DFT results

O_Si at the 90° Shockley partial in cubic silicon (No. 227) (Burgers vector 1/6⟨112⟩, line along ⟨110⟩, glide plane (111), core structure: glide set, with the single-period reconstruction, one defect per 15.4 Å of line) was studied in HSE06 on r²SCAN geometries (remark: the same calculation in r2SCAN missed its lab check), where its binding energy to the dislocation in charge state 0 (positive = attractive) equals 2.66 eV.